Calculated properties

formula & symmetry & system & method & remark & result \\
\hline
α-quartz GeO$_2$ & No. 152 & $\mathrm{V_{Ge}}$, total magnetic moment 0 μB for q = 0 and 1 μB for q = -1, metastable configuration at q = 0 & r2SCAN & it has rearranged away from the named sites; one charge is never the lowest (negative U); this method missed its lab check & trap level E$_t$ − E$_v$ (0/1-) 2.57 eV; trap depth E$_c$ − E$_t$ (0/1-) 1.65 eV \\
Si & - & ($\mathrm{Au_{Si}}$ + $\mathrm{F_{i}}$) complex, most stable geometry for each charge state & DD-r²SCAN & - & lowest principal value of the elastic dipole tensor for q = +1, E$_F$ = E$_{VBM}$ (positive = expansive) 0.9 eV; elastic dipole P$_{mid}$ (intermediate eigenvalue, positive for outward expansion of the crystal), charge +1, E$_F$ = VBM 7.7 eV; largest principal elastic dipole component, q = +1, Fermi level referenced to and set at the VBM (positive sign for lattice dilation) 19.1 eV \\
amorphous InGaZnO4 with 6.9 OH per nm² & - & band of the bend of OH bonded to two Zn (the lower in wavenumber of 2 such; 2 modes per cell) at the reacting site after the step O-MoO2Cl* + H2O → O-MoO2(OH)* + HCl (earlier: MoO2Cl2 binds at O-H and loses Cl as HCl), 1.2 nm² cell & rev-vdW-DF2 & not checked against measurements; one small patch, and a learned potential made the glass; the product may have lower forms & infrared band strength per cell for out-of-plane polarisation 25 km/mol \\
a-InGaO (In:Ga = 3:1) & - & In atom (with a share of the trapped electrons; neighbours O at 2.09, 2.22, 2.27 and 2.29 Å; nearest metal In at 2.86 Å; 2.52 Å from the defect) at interstitial H (charge -1; as a hydroxyl; nearest metals In at 2.5 Å, In at 2.6 Å, In at 2.8 Å, In at 3.0 Å and In at 3.3 Å) & r2SCAN & such values missed their lab check, which had only other elements; a learned potential made the glass; it may ionize in a larger cell; metals trap two of the electrons, and in HSE06 such forms are almost never as stable as charge +1 & C_Q(¹¹⁵In) -266 MHz; asymmetry parameter of the nuclear quadrupole interaction 0.57 \\
bixbyite In$_2$O$_3$ & - & $\mathrm{Te_{O}}$, charge +1, spin 1/2, about C1 symmetry, nucleus: In with 6 O at 2.13 to 2.22 Å, 5.51 Å from the atom with the most spin & HSE06 & this charge is never the stable one & e²Qq/h of ¹¹⁵In -107 MHz; nuclear quadrupole coupling asymmetry η 0.72; site spin magnetisation (Voronoi-cell integration) 0.003 electrons; l = 0 projected spin population in the atom's PAW sphere 0.002 electrons; p-orbital spin population in the atom's PAW sphere 0.001 electrons; atomic d spin population ρ$_d$ (PAW sphere) 0.001 electrons \\
Ir(111), with a quarter layer of O in fcc hollows (2×2) & - & surface Ir atom (bonded to O and 9 Ir, and to In of the adsorbate; 1.2 Å below the adsorbate-free surface's top heavy atom; one of 3 alike) beside intact adsorbed InCl3, coverage 0.98 per nm² & PBEsol ΔSCF on r²SCAN+rVV10 geometries & its lab check passed, but had no case like this; partly dissociated, with a bond stretched by over 18% & Ir 4f7/2 core-level binding energy relative to E$_F$ (calibrated against one experimental peak) 60.65 eV; Ir 4f7/2 chemical shift referenced to the substrate's own Ir 4f7/2 line -0.16 eV \\
bare (110) surface of InP & - & band of the antisymmetric C-H stretch of CH3 bonded to N (the higher in wavenumber of 2 such; 2 modes per cell) at the reacting site after the step SiMe3(NMe2) → SiMe3* + NMe2*, cell area 1.5 nm² & rev-vdW-DF2 & the product may have lower forms & intensity-weighted band center in the harmonic approximation 2960 cm-1 \\
α-cristobalite SiO$_2$(101) with a single-silanol density of 4.9 nm⁻² & - & band of the O-H stretch of weakly hydrogen-bonded OH bonded to Hf and Si (one mode per cell) at the reacting site after the step O-Hf(OMe)3* + H2S → O-Hf(OMe)2(SH)* + MeOH (earlier: Hf(OMe)4 monomer binds at O-H and loses OMe as MeOH), cell area 1.6 nm² & rev-vdW-DF2 & the product may have lower forms & mean internuclear distance r of the bonds taking part in the stretch 0.985 Å \\
H-terminated diamond(100)-(2×1), one H per dimer atom & - & etch step (*C)2(*CH)CH + H2O(g) → (*C)(*CH)CH(OH) + *CH (H2O breaking the C-C back bond), 1.01 nm² surface cell & HSE06-D3(BJ)//r²SCAN+rVV10 with a CCSD(T) cluster correction & not checked against measurements & pre-reaction adsorption energy (negative = favorable) -0.10 eV; product energy relative to the separated reactants 3.61 eV \\
a-InZnO (In:Zn = 1:1) & - & In atom (bonded to 5 O at 2.14 to 2.24 Å), quenched structure 7, no defects & HSE06 on r²SCAN geometries & such values missed their lab check, which had only other elements; a learned potential made the glass & C_Q(¹¹⁵In) 245 MHz \\
AlN & - & ($\mathrm{B_{Al}}$ + $\mathrm{Y_{Al}}$) complex, charge -1, spin 1/2, about Cs symmetry, nucleus: Al with 4 N at 1.85 to 1.90 Å, 4.6 Å from the atom with the most spin & DD-PBE0 on HSE06 geometries & rough, as it's sensitive to the k-mesh; the isotropic part lacks core polarization & a$_{iso}$(²⁷Al) 12.3 MHz; ²⁷Al anisotropic hyperfine constant b (A∥ = a + 2b) 0.84 MHz \\
one Ag interstitial in FSG (SiOF) with 7% F & - & averaged over the lowest-energy site in each cell & DD-PBE0 on r²SCAN geometries & not checked against measurements; the glass is a bond-switching model & trap level E$_t$ − E$_v$ (1+/0) 7.20 eV; trap level E$_t$ − E$_v$ (0/1-) 8.71 eV \\
ordered Mg$_{0.5}$Zn$_{0.5}$O & No. 26 & $\mathrm{Mo_{Mg}}$, ordered compound, μ$_i$ set to the pure elements & rev-vdW-DF2 with HSE06 band edges & an unsure finite-size correction; not checked against measurements & formation energy with the Fermi level at midgap 2.96 eV; thermodynamically stable charge state at E$_F$ = E$_{VBM}$ + E$_g$/2 2 e \\
InN & - & $\mathrm{Ir_{In}}$ & r²SCAN with HSE06 band edges & this method missed its lab check & lowest charge state that is stable 0.00 e \\
4H-CSi & - & complex formed by Ge substituting for Si and vanadium substituting for Si, 4H polytype, charge 0, spin 1/2, on the hexagonal site of Si and the quasi-cubic site of Si, about Cs symmetry, nucleus: Si with 4 C at 1.86 to 1.89 Å, 3.09 Å from the atom with the most spin, mean of 2 alike & HSE06 & the isotropic part lacks core polarization & ²⁹Si isotropic hyperfine coupling constant -23.5 MHz; anisotropic ²⁹Si hyperfine constant b (A∥ = a + 2b) -1.43 MHz \\
Si-Ge bond breaking by F⁻(aq) in SiGe modeled as a Si(GeH$_3$)(OH)$_2$-GeH$_3$ cluster & - & 1 extra explicit H2O, 1 M etchant, associative mechanism & r²SCAN-D4/SMD//B3LYP-D4 & this method missed its lab check; with so few waters the separated reactants lie too high, so the etchant seems too reactive & Gibbs free energy of association of the separated reactants into the reactant complex at 25 °C -23.4 kJ/mol; ΔG of TS1 for Si-F bond formation at 25 °C with respect to the separate reactants 4.7 kJ/mol; relative free energy ΔG of the adduct IM1 at 25 °C (separated reactants taken as zero) -23.3 kJ/mol; Gibbs energy at 25 °C of the second transition state, where the silicon–germanium bond breaks, referenced to infinitely separated reactants -20.7 kJ/mol; free energy of intermediate 2, with the bond cleaved and a new group on the centre, relative to the isolated reactants at 25 °C -42.4 kJ/mol; relative Gibbs energy of the third transition state (hydrogen transfer, 25 °C, separated reactants = 0) -36.6 kJ/mol \\
In_5 cluster on uncovered β-Si$_3$N$_4$(0001) & - & best structure from the search, no reaction with the substrate & PBEsol & the same calculation in r2SCAN+rVV10 missed its lab check; the surface is metastable, as it has a lower form & island binding energy per atom with respect to well-separated adatoms (> 0 if bound) 0.35 eV; detachment energy of one atom to an isolated adatom 0.60 eV; cluster binding energy per atom with respect to atoms in vacuum (> 0 if bound) 3.31 eV; E_3 + E_2 − E$_N$ (adsorbed clusters, N the total number of atoms) 0.44 eV \\
O vacancy near an interface of the HfO$_2$/SiO$_2$/Si(110) stack & - & Si-coordinated site (CN = 2) in a-SiO$_2$, d = 1.9 Å from interface 1, upper Si(110) face in contact with SiO$_2$ & r2SCAN & one site in one model; one charge is only metastable; a nearby site is lower; a lower state of another sort isn't counted; the same calculation in HSE06 missed its lab check & energy of the +1/0 charge transition level above the valence-band maximum of silicon -0.95 eV \\
N diffusion along the Σ7 (21-30)[0001] symmetric tilt grain boundary in hcp Ru & - & - & r2SCAN & this method missed its lab check & interstitial N migration energy along [0001] 0.61 eV; interstitial N migration energy along [4$\bar{5}$10] 1.83 eV \\
monoclinic O$_2$Zr & - & ($\mathrm{Sc_{Zr}}$ + $\mathrm{Ta_{Zr}}$) complex, charge -1, spin 1/2, about C1 symmetry, nucleus: Zr with 7 O at 2.05 to 2.28 Å, 3.45 Å from the atom with the most spin & DD-PBE0 on HSE06 geometries & not checked against measurements & C$_Q$(⁹¹Zr) -23.1 MHz \\
a-GaZnO (Ga:Zn = 5:1) & - & O atom (bonded to 3 Ga; 3.56 Å from the defect) at an O vacancy (charge 0; the missing O was bonded to 3 Ga; nearest metals Ga at 1.5 Å, Ga at 1.6 Å, Ga at 2.1 Å, Ga at 3.6 Å and Ga at 3.7 Å) & r2SCAN & not checked against measurements; a learned potential made the glass; with the core hole its sign may differ & initial-state oxygen 1s core-electron binding energy minus its mean value in the film without defects -0.40 eV; initial-state ΔBE(O 1s) vs. the same atom without the defect -0.20 eV \\
2-QL In$_2$Te$_3$ film (α-In$_2$Se$_3$ prototype) with AcBbA–BcCaB stacking and a tetrahedral–tetrahedral interface & - & stacking listed bottom to top, anions in uppercase & optB86b-vdW & not checked against measurements; a layer's own planes slip at some shifts, so it may keep its form only by symmetry & potential step ΔV (upper minus lower vacuum) -43.2 mV; in-plane rigid-layer mode frequency 11.3 cm-1; interlayer breathing frequency ω$_{LB}$ in the rigid-layer model 18.4 cm-1; ΔV (electrostatic potential averaged over atomic sites, top layer − bottom layer) -44.4 mV \\
amorphous In-Ga-Zn-O (In:Ga:Zn = 2:3:1) & - & random O atom, without defects & r²SCAN with a full core hole & such values missed their lab check; a learned potential made the glass & onset energy E$_{onset}$ of the O K absorption edge at 0.25 Mb (average of 64 site values, 1 eV broadening, calibrated against the measured ZnO peak) 532.24 eV; O K-edge onset (σ = 0.25 Mb, 1 eV broadening, calibrated to expt. ZnO peak, min. of 64 sites) 530.45 eV; highest site-resolved O K-edge NEXAFS onset (64 sites, threshold of 0.25 Mb, spectra broadened by 1 eV and calibrated to the experimental peak of ZnO) 533.42 eV; 1σ scatter of the O K-edge XAS onset over 64 sites 0.51 eV; mean O K-edge absorption threshold energy over the 7 sites coordinated to 2 Ga and 1 Zn (defined at 0.25 Mb, 1 eV broadening, energy axis calibrated on the measured ZnO peak) 532.46 eV; mean O K-edge absorption threshold energy over the 3 sites coordinated to 2 Ga and 2 Zn (defined at 0.25 Mb, 1 eV broadening, energy axis calibrated on the measured ZnO peak) 532.76 eV \\
H interstitial near the SiO$_2$/4H-SiC(1$\bar{1}$00) interface & - & 1.8 Å into the amorphous SiO2 from interface 2, bonded to 1 O at charge +1, bonded to 1 C at charge -1, Fermi level at the VBM of 4H-SiC, against H2 molecules & r2SCAN & one site in one model; not converged with the cell's size; its depth differs with its charge; not checked against measurements & ΔE$_f$, charge state -1 0.39 eV \\
GaAs (F-43m) at a substitutional Pb doping level of 3.4×10²⁰ cm⁻³ (Ga-site dopant fraction x = 1.56%) & - & non-SOC calculation, ordered array of neutral impurities, host at its undoped r2SCAN lattice constants & r2SCAN & not checked against measurements; its carriers are neither clearly free nor bound & L-valley energy relative to the conduction band minimum in the undoped host 0.410 eV \\
the reaction CC(O)O* → CO2* + C* on Pt(111) & - & - & harmonic transition-state theory on RPBE//rev-vdW-DF2 & - & base-10 logarithm of the forward reaction rate constant in s⁻¹ at 200 °C 12.0; base-10 logarithm of the forward reaction rate constant in s⁻¹ at 300 °C 12.5; base-10 logarithm of the forward reaction rate constant in s⁻¹ at 400 °C 12.8; log10 of the reverse reaction rate per site in s⁻¹ at unit coverages and 300 °C 2.0 \\
DD process e⁻ + WOCl$_4$(THF) → WOCl$_4$⁻ + THF⁺ + e⁻ in the gas phase & - & thf: tetrahydrofuran & PBE0-D3(BJ)//ωB97X-D3(BJ) & not checked against measurements & thermochemical threshold at 0 K 6.32 eV \\
rutile O$_2$Ti & No. 136 & ($\mathrm{Al_{Ti}}$ + $\mathrm{H_{i}}$) complex, charge -1, spin 1/2, about C1 symmetry, nucleus: Ti with 6 O at 1.97 to 2.04 Å, with the most spin & HSE06 & hardly checked against measurements for such a metal; the orbital term is left out, and may be large & ⁴⁷Ti anisotropic hyperfine coupling b (A∥ = a + 2b) 13.4 MHz \\
gas-phase dissociative electron attachment e⁻ + La(NH2)(OiPr)2 → La(OiPr)2 + NH2⁻ & - & - & PBE0-D3(BJ)//ωB97X-D3(BJ) & not checked against measurements & thermochemical threshold at 0 K 3.15 eV \\
amorphous In-Ga-Zn-O (In:Ga:Zn = 2:1:3) & - & O atom (of a hydroxyl; neighbours Zn at 2.10 Å (which has 4 O), In at 2.24 Å (6 O), In at 2.30 Å (6 O); H at 0.984 Å; 0.98 Å from the defect) at interstitial H (charge +1; as a hydroxyl; nearest metals Zn at 2.4 Å, Zn at 2.4 Å, In at 2.5 Å, In at 2.6 Å and In at 2.7 Å) & HSE06 on r²SCAN geometries & such values missed their lab check; a learned potential made the glass & C_Q (e²qQ/h) of ¹⁷O -5.42 MHz; asymmetry parameter of the nuclear quadrupole interaction 0.59 \\
amorphous In-Ga-Zn-O (In:Ga:Zn = 10:1:1) & - & Zn atom (bonded to 4 O; to 5 O without the defect; 2.91 Å from the defect) at interstitial H (charge -1; as H on metal; nearest metals In at 1.9 Å, In at 2.2 Å, Ga at 2.9 Å, Zn at 2.9 Å and In at 3.1 Å) & r2SCAN & not checked against measurements; a learned potential made the glass; usually not the lowest form at this charge; without the cell's charged background, about 0.2 eV higher per unit of positive charge; with the core hole its sign may differ & initial-state zinc 1s core-electron binding energy minus its mean value in the film without defects 0.52 eV; initial-state ΔBE(Zn 1s) vs. the same atom without the defect 0.39 eV \\
amorphous HfOF$_2$ & - & reaction Hf* + 4 F* + PMe3(g) → Hf vacancy + HfF4(PMe3)(g) at a top Hf atom (originally bonded to 6 F), 1.39 nm² surface cell & r²SCAN+rVV10 & not checked against measurements; one site of one small amorphous model & overall energy of reaction per atom etched 1.96 eV \\